Calculations on rhombohedral Th2Ir3Al [R-3m] with r2SCAN yield a bulk modulus K of 179 GPa.